Calculated properties

Task: estimate the vdW-DF3-opt2 result for Ge2TeSe2 in P4/nmm.
Answer: density 5.63 g/cm³, energy above competing phases 79 meV/atom and states at Fermi level 0.20 per eV per atom

Q: What does DFT-r2SCAN give for tetragonal SrIr2Sb2 in No. 129?
A: The density is 10.74 g/cm³, the energy above competing phases is 24 meV/atom, the cohesive energy is 4.81 eV/atom and the states at Fermi level is 0.42 per eV per atom.